Computed values

Cl⁻ formation from gaseous CoCl<sub>2</sub>(PH<sub>3</sub>) by electron-induced ion-pair dissociation, leaving CoCl(PH<sub>3</sub>)⁺ by CCSD(T)//ωB97X-D3(BJ) (remark: not checked against measurements) -> thermochemical threshold E<sub>th</sub>(0 K) 7.58 eV
electron-impact ion-pair formation of P⁺ and H⁻ from gas-phase PH by CCSD(T)//ωB97X-D3(BJ) (remark: not checked against measurements) -> thermochemical threshold E<sub>th</sub>(0 K) 12.75 eV
gas-phase ion-pair formation e⁻ + TaCl2(NMe2) → TaCl(NMe2)⁺ + Cl⁻ + e⁻ by r2SCAN-D4//ωB97X-D3(BJ) (remark: not checked against measurements; a ground state's spin is unsure) -> thermochemical threshold E<sub>th</sub>(0 K) 7.85 eV
gas-phase dissociative ionization e⁻ + InMeCl2 → InMeCl + Cl⁺ + 2 e⁻ by ωB97M-V//ωB97X-D3(BJ) (remark: not checked against measurements) -> thermochemical threshold E<sub>th</sub>(0 K) 16.96 eV
dipolar dissociation (DD) channel e⁻ + CF3OCHF2 → F⁻ + [CHF2OCF2]⁺ + e⁻ (gas phase), parent molecule: difluoromethyl trifluoromethyl ether by r2SCAN-D4//ωB97X-D3(BJ) (remark: not checked against measurements) -> thermochemical threshold E<sub>th</sub>(0 K) 9.82 eV
gas-phase dissociative ionization e⁻ + Ta(O)H(OiPr)2 → TaO(OiPr)2⁺ + H + 2 e⁻ by ωB97M-V//ωB97X-D3(BJ) (remark: not checked against measurements) -> thermochemical threshold E<sub>th</sub>(0 K) 10.55 eV
gas-phase dissociative ionization e⁻ + AlMe2(NEtMe) → AlMe2 + NEtMe⁺ (rearranged) + 2 e⁻ by PBE0-D3(BJ)//ωB97X-D3(BJ) (remark: not checked against measurements) -> thermochemical threshold E<sub>th</sub>(0 K) 9.09 eV
gas-phase dissociative ionization e⁻ + HfCp(NH2)3 → Hf(NH2)3 + Cp⁺ + 2 e⁻ by PBE0-D3(BJ)//ωB97X-D3(BJ) (remark: not checked against measurements) -> thermochemical threshold E<sub>th</sub>(0 K) 12.44 eV